Simulation summary

Compound & Symmetry & Case & Method & Dilatation ΔV/V [%] \\
\hline
WC-type NbN & P$\bar{6}$m2 & at 2.5 GPa & PBE & -0.779 \\